First-principles data

## Co2CuAl4(101) slab (space group I4/mmm, No. 139), slab thickness = 11.0 Å
PBEsol results
surface formation energy: 1.89 J/m^2